DFT results

[r2SCAN+rVV10] a shorted capacitor of tetragonal (P4mm) PbZr0.5Ti0.5O3 (001) between Rh-ended RhAl(001) electrodes, 16 cation planes thick, ending in (Zr,Ti)O2 below and PbO above, ordered alloy, CsCl-type RhAl strained to fit the film, abrupt single-domain model, polarized toward the top interface, planes counted from the interface that the polarization points away from (remark: not checked against measurements; the electrode is strained by up to 5.2%): mean cation Bader charge in cation plane 13 = 2.46 e, mean cation Bader charge in cation plane 14 = 1.40 e, mean cation Bader charge in cation plane 15 = 2.46 e, mean cation Bader charge in cation plane 16 = 1.00 e